Calculated properties

AuKSe (Cmcm) | HSE12s | calculated band gap 2.77 eV